formula & space group & system & functional & result \\
\hline
Ni$_2$Cu$_4$Al & #160 & (11-20) surface plane, thickness t = 3.8 Å & PBEsol & calculated band gap 0.0 eV \\
manganese monogermanide & #191 & (10-11) surface plane, thickness t = 10.8 Å & PBEsol & magnetic moment 1.0 μB/atom \\